DFT results

Compound; System; Functional; Remark; Result
β-Ga2O3 film (C2/m phase, (001) orientation, free-standing, 6 cation layers); 2×1 slab with H2O adsorbed on both sides, 2 per 37 Å² on each, indexed to a 12.2 × 3.0 × 5.8 Å cell; one-shot HSE06 on r2SCAN+rVV10 orbitals and geometries; "not checked against measurements; sensitive to the arrangement of H"; IE shift vs. bare film (from bulk Ev, avg. of both faces) -2.65 eV
clean W(110); ordered monolayer of the carboxylic acid C12H24O2 (R-COOH → RCOO* + ½ H2, R = undecyl), 4.72 × 10¹⁴ molecules/cm², 1 per cell; optB88-vdW on rev-vdW-DF2 geometries; "not checked against measurements; noisy by about 0.05 eV"; φ (uncoated substrate) 5.07 eV
reaction CoCl2* + SiH3* → CoCl* + SiH3Cl* on the Co/Si-terminated CoSi(100) surface; -; harmonic transition-state theory on RPBE//rev-vdW-DF2; -; "log10 of the forward rate constant in s⁻¹ at 200 °C, per site at unit coverages 5.3; log10 of the forward rate constant in s⁻¹ at 300 °C, per site at unit coverages 6.7; log10 of the forward rate constant in s⁻¹ at 400 °C, per site at unit coverages 7.6; log10 of the reverse reaction rate per site in s⁻¹ at unit coverages and 300 °C 9.2"
SiF4 adsorbed on a bare NiSi(010) slab, Pnma convention with the shortest lattice constant along b; not dissociated, surface concentration 0.89E14 cm-2; rev-vdW-DF2; "not checked against measurements; the thin slab distorts; the surface is metastable, as it has a lower form; at best metastable, as a reacted form is lower in r2SCAN+rVV10"; energy of adsorption, negative when adsorption is favorable -0.20 eV
amorphous In-Ga-Zn oxide (In:Ga:Zn = 1:1:2); "O atom (neighbours Ga at 1.81 Å (which has 4 O), Ga at 1.86 Å (3 O), In at 2.25 Å (6 O); 2.69 Å from the defect) at an O vacancy (charge +1; the missing O was bonded to 1 In, 1 Ga and 2 Zn; nearest metals Ga at 1.7 Å, Zn at 2.2 Å, In at 2.4 Å, Zn at 2.9 Å and Ga at 3.2 Å)"; LAK on r2SCAN geometries; "not checked against measurements; a learned potential made the glass; this form is never the stable one in HSE06"; "isotropic component of the ¹⁷O hyperfine tensor -48.3 MHz; ¹⁷O hyperfine coupling Axx (smallest-magnitude principal value) -36.1 MHz; principal ¹⁷O hyperfine coupling constant of intermediate magnitude -36.3 MHz; largest-magnitude principal value of the ¹⁷O hyperfine tensor -72.4 MHz"
gas-phase reaction ZrF(OMe)3 → ZrF(OMe)2 + OMe; -; a collision-limit estimate on CCSD(T)//PBE0-D3(BJ); not checked against measurements; "log₁₀ of the upper-bound high-pressure-limit rate coefficient in s⁻¹ at 200 °C -33.0; log₁₀ of the upper-bound high-pressure-limit rate coefficient in s⁻¹ at 300 °C -23.6; log₁₀ of the upper-bound high-pressure-limit rate coefficient in s⁻¹ at 400 °C -17.1"
low-density a-InGaZnO4 (ρ = 5.24 g/cm³); "H on metal at an O vacancy holding one H (charge -1; with two electrons trapped on metals)"; HSE06 on r2SCAN geometries; "such values missed their lab check, which had only other elements; a learned potential made the glass; some sites may ionize in a larger cell; some sites include a lasting rearrangement of the glass; most sites are probably less stable than at charge +1"; size of the quadrupole coupling C_Q of ²H (mean over the 6 sites where it's bonded to 1 In and 1 Zn) 0.064 MHz
wurtzite-type Al0.75Sc0.25N with indium substituted on 4.17% of the cation sites; zero external stress, random alloy modelled by one Al34Sc12In2N48 SQS; r²SCAN; the same calculation in HSE06 missed its lab check; calculated bandgap (counting any defect levels) 3.95 eV
AlClF2 on the Al-terminated (110) surface of Al3Ti; -; detailed balance with unit sticking on optB88-vdW//rev-vdW-DF2; the same calculation in rev-vdW-DF2 missed its lab check on binding energies; "log10 of the desorption rate constant in s⁻¹ at 200 °C -5.7; log10 of the desorption rate constant in s⁻¹ at 300 °C -1.7; log10 of the desorption rate constant in s⁻¹ at 400 °C 1.0"
(001)Si/Al2O3 structure; "O atom (bonded to 1 Si at 1.61 Å and 1 Al at 1.74 Å with an angle of 168°; 3.3 Å from the defect's centre; 1.2 Å into the amorphous Al2O3 from the interface) at a Si dangling bond (backed by three Si) (charge 0; spin moment 1 μB; 0.6 Å into the Si from the interface) in a stack"; HSE06 ΔSCF; "atoms' shifts narrowly missed their lab check; one small model of the interface; the mean of any spin-split line"; ΔBE (O 1s, same atom, with defect minus without) -0.01 eV
an isolated pair of neutral S and Lu atoms; lowest electronic state found, spin-unrestricted; scalar-relativistic LDA; unlike r2SCAN's; "net number of unpaired spins at a separation of 0.25 Å 1; net number of unpaired spins at a separation of 1.1 Å 1"
interstitial H near the interface of Si3N4 on the polar faces of GaN; 1.8 Å into the amorphous Si3N4 from interface 2, the N face, (000-1), of GaN against Si3N4, bonded to 1 N at charge +1, bonded to 1 Si at charge -1; HSE; one site in one model; "integrated spin density in charge state +1 0.00 μB; shortest bond length of the H atom, to N, charge state +1 1.012 Å; Q(H) from IAO analysis, charge state +1 0.31 e"